DFT results

crystal, space group, system, method, surface formation energy [J/m^2]
Tl3AsSe3(11-20) surface, R3m, film 14.6 angstroms in thickness, MACE-MPA-0 (machine-learned potential), 0.2